Calculated properties

AM05 gives Mn_Mg (next to 12 Mg) in hexagonal Mg14CuBi (P-6m2) (site fraction 1/28) a density of states within about 0.4 eV of the Fermi level of 0.455 states/eV per atom, a spin polarisation near the Fermi level of -11.18 %, a net spin moment of the cell of 3.214 μB and a largest spin moment on one atom of 3.568 μB.
GGA-PBEsol predicts that the (001) surface of CoPt (P4/nmm) (21.7 Å film) has a computed band gap of 0.00 eV. In the lab, bulk CoPt (phase not stated) shows a band gap of 0 eV (metallic, no gap).
GGA-PBEsol gives As_P[0] (site 1 of 2) in monoclinic ordered GaP0.25As0.75 (Cm) (32-atom simulation cell, with respect to the elemental phases) a formation energy of 0.16 eV.
HSE06 hybrid DFT predicts that CsRbTe (P4/nmm) has a computed widest gap near the Fermi level of 2.610 eV and a computed gap between filled and empty levels of 2.610 eV.
r2SCAN+D3(BJ) gives Ti_Hf in hexagonal ordered Hf0.5Zr0.5N (P-6m2) (site fraction 1/9) a density of states within about 0.4 eV of the Fermi level of 0.257 states/eV per atom.
PBEsol+SOC gives a neutral Si vacancy (site 1 of 2) in TiSi3O8 (C2) (24-atom cell) a net spin moment of the cell of 1.999 μB, a largest spin moment on one atom of 0.666 μB and a largest orbital moment on one atom, in size of 0.003 μB.
DFT-LDA predicts that hexagonal WMo3S4Se4 (P-6m2) has a computed widest gap near the Fermi level of 0.630 eV and a computed gap between filled and empty levels of 0.630 eV.
MACE-MPA-0 (machine-learned potential) predicts that orthorhombic La2Cu5PdNi4 (Cmmm) has a shear modulus (Hill average) of 44.84 GPa, a Young's modulus (Hill average) of 118.3 GPa, a highest zone-centre vibration of the computed cell of 273.0 cm⁻¹, an energy of mixing from LaPd3Ni2 and LaCu3Ni2 in the P6/mmm structure of -24.00 meV/atom, a Poisson's ratio (Hill average) of 0.320 and a longitudinal speed of sound in a polycrystal of 4.515 km/s.
HSE06 hybrid DFT predicts that the (10-10) surface of Ti6PtGe2 (P-62m) (18.6 Å film) (remark: doubtful: it includes the strain energy of another functional's geometry) has a surface energy of 2.32 J/m².
HSE06 hybrid DFT predicts that orthorhombic Ba5Rh2Au (Fmmm) has a density of states within about 0.4 eV of the Fermi level of 0.527 states/eV per atom.
r2SCAN meta-GGA gives V_O[0] (site 8 of 8) in monoclinic ordered Mg0.125Zn0.875O (Cm) (32-atom simulation cell, with respect to the elemental phases) a formation energy of 4.23 eV.
GGA-PBEsol gives hexagonal TbGa2 (P6/mmm) a density of states within about 0.2 eV of the Fermi level of 2.727 states/eV per atom, a mean Fermi velocity of 1.021 10⁵ m/s, a spin polarisation near the Fermi level of -84.29 % and a largest spin moment on one atom of 5.937 μB.
HSE06 hybrid DFT gives the (11-20) surface plane of rhombohedral AuCoO2 (R-3m) (slab thickness = 7.2 Å) an ionization potential of 4.83 eV.
MS-PBEl predicts that the (110) surface plane of tetragonal BaCa2Mg (P4/mmm) (slab thickness = 5.5 Å) (remark: doubtful: it includes the strain energy of another functional's geometry) has a surface energy of 0.38 J/m².
r2SCAN meta-GGA gives a neutral Se-on-S antisite (next to 6 Cd) in Cd2SnS2Se (P3m1) (24-atom cell, from the pure elements) a formation energy of 0.14 eV.
GGA-PBEsol gives tetragonal BaNiRuGe2 (I-4m2) a density of states within about 0.2 eV of the Fermi level of 0.342 states/eV per atom, a shear modulus (Hill average) of 40.93 GPa, a Young's modulus (Hill average) of 103.2 GPa, an elastic constant C11 of 141.4 GPa, an elastic constant C12 of 61.38 GPa and an elastic constant C13 of 55.31 GPa.
EAM (force field) predicts that the (010) surface plane of monoclinic NiCu4Al2 (Cm) (slab thickness = 3.6 Å) has a surface energy of 1.52 J/m².
GGA-PBEsol gives the (100) surface plane of monoclinic Al3PAs2 (C2) (slab thickness = 5.9 Å) a surface energy of 0.94 J/m².
vdW-DF gives the (101) surface plane of tetragonal ScZr2Zn3 (P4/mmm) (slab thickness = 12.4 Å) a computed band gap of 0.00 eV.
PET-OMAD-S (machine-learned potential) predicts that Cu_Ti[0] (next to 8 Al and 4 Ti) in triclinic Ti5Cu2Al3 (P-1) (30-atom simulation cell, with respect to the elemental phases) has a formation energy of 0.57 eV.
HSE06 hybrid DFT predicts that S substituting for O in La3GaO (R-3m) (1 in 7) has a density of states within about 0.4 eV of the Fermi level of 0.515 states/eV per atom.
r2SCAN+SOC gives the (100) surface plane of monoclinic Sr2GaSbP (P2_1/m) (slab thickness = 20.9 Å) a density of states within about 0.2 eV of the Fermi level of 0.393 states/eV per atom.
GGA-PBEsol gives a film with its surfaces parallel to the (100) planes of Co2PtNi3Al6 (~12 Å thick ({102} of the parent tetragonal lattice), outermost Co replaced by Ru) a work function of 4.87 eV.
DFT-LDA predicts that Sc9In3N2 (P-3m1) has a density of states within about 0.4 eV of the Fermi level of 0.809 states/eV per atom.